Computed values

| crystal | space group | functional | remark | result |
|---|---|---|---|---|
| ScSbSe2S | Pm | r2SCAN+D3(BJ) | - | formation energy -1.17 eV/atom |
| Y3NpH8 | Pm-3m | GGA-PBEsol | not the ground state | magnetic moment 0.33 μB/atom |